First-principles data

When Sc8C3S5 (space group R-3m, No. 166) (spin-orbit: if heavy) is calculated with r2SCAN, the phonon-limited resistivity at 300 K along the most conductive direction (r2SCAN, with any spin-orbit correction) is 22.47 μΩ cm, the maximum-to-minimum directional resistivity ratio from r2SCAN with any spin-orbit coupling correction is 1.01, the phonon-limited resistivity at 77 K from the Ziman formula (r2SCAN, including any spin-orbit correction) is 1.61 μΩ cm, the phonon-limited TCR at 300 K is 0.442 % per K, the τ_Drude (300 K, r2SCAN, SOC-corrected where applicable) is 16.6 fs and the Drude plasma energy at the r2SCAN level, with any correction for the spin-orbit interaction is 3.61 eV.
When InSnF6 (space group R-3, No. 148) is calculated with r2SCAN, the modulus of rigidity (G) is 16 GPa and the Young modulus is 29 GPa.
When ScHfZrN3 (space group Imm2, No. 44) is calculated with r2SCAN, the E_form is -2.05 eV atom⁻¹.
We ran r2SCAN on Ti5C4O (space group I4/m, No. 87) and found that its E_form is -1.41 eV atom⁻¹.
When Na2PtIn (space group F-43m, No. 216) is calculated with r2SCAN, the second-largest principal plasma energy ħω_p as a fraction of the largest is 1, the solar absorptance of a flat surface is 30 %, the visible light transmittance of a film 10 nm thick is 52 %, the −Re(ε)/Im(ε) at a wavelength of 633 nm is 1.49, the spectral reflectance at 633 nm is 74 % and the polarization contrast in reflectance at 633 nm is 0 points.
When InGa5N6 (space group P-4m2) (temperature: 300) is calculated with HSE06, the κ_L along the highest-κ_L direction (BTE, HSE06, 300 K) is 114.67 W/mK, the isotopically pure mean κ_L at 300 K (HSE06, BTE) is 114.12 W/mK, the fraction of the scattering of heat-carrying phonons arising from four-phonon (4ph) processes in an HSE06 Boltzmann transport calculation at 300 K is 4.5 %, the MFP below which phonons contribute 50% of κ_lat at 300 K (HSE06, BTE) is 150.9 nm, the a-axis lattice thermal conductivity at 300 K (BTE, HSE06) is 114.67 W/mK and the bb component of the lattice thermal conductivity tensor at 300 K (BTE with HSE06 force constants) is 114.67 W/mK.
When Li2BaNb4O8 (space group P21/m, No. 11) is calculated with an independent-particle absorption spectrum (r2SCAN+rVV10, shifted to HSE06's gap), the calculated absorption onset relative to the band gap is 0.17 eV, the birefringence value (Δn) at λ = 589 nm is 1.509 and the n at 589 nm is 3.25.
We ran r2SCAN+rVV10 on CoTe3(103) (space group Pnnm, No. 58) (spin-paired calculation) and found that its γ_surf is 0.49 J/m2.
When MgAu2Ga (space group P63/mmc, No. 194) is calculated with r2SCAN, the spin polarization P of the electric current (P < 0 for minority spin) is 0.00 %, the smallest principal plasma frequency is 4.24 eV, the largest principal plasma frequency is 7.29 eV, the ρ_0λ is 14.3 10⁻¹⁶ Ω m², the resistivity × electron MFP, best axis is 11.5 10⁻¹⁶ Ω m² and the worst-axis ρλ product is 27.4 10⁻¹⁶ Ω m².
We ran r2SCAN+rVV10 on InSn2Bi (space group Pmmn, No. 59) and found that its bulk modulus K is 54 GPa.
We ran HSE06 on α-arsenic tritelluride and found that its calculated energy band gap is 0.76 eV. Experimentally, As2Te3 (C2/m) has a band gap of 1.0 eV (monoclinic, 0 K).
When K4Ni3Si12P8 (space group Pm-3n) is calculated with r2SCAN, the E_form is -0.18 eV atom⁻¹.
We ran Boltzmann equation in the hybrid HSE06 on tetragonal lanthanum vanadate and found that its relative coherence contribution to the lattice thermal conductivity at 300 K (BTE, HSE06) is 4.00 %, its max/min LTC anisotropy at 300 K (DFT-HSE06 + BTE) is 1.52, its κ_L along the lowest-κ direction at 300 K (HSE06, BTE) is 6.68 W/mK, its mean relative phonon linewidth at 300 K (HSE06) is 1.7 % and its average lattice thermal conductivity at 300 K (HSE06) is 7.83 W/mK.
We ran r2SCAN on Pd4Be7Si (space group R-3m, No. 166) and found that its V/N is 10.4 A^3/atom.
We ran MPB, on r2SCAN with the gap of HSE06 on Tl4SiS4 (space group Cc, No. 9) (gap: HSE06) and found that its shortest wavelength with anomalous dispersion in a waveguide is 778 nm.
When TiTa2(11-20) (space group P-3m1, No. 164) is calculated with r2SCAN+rVV10, the γ_surf is 2.62 J/m2.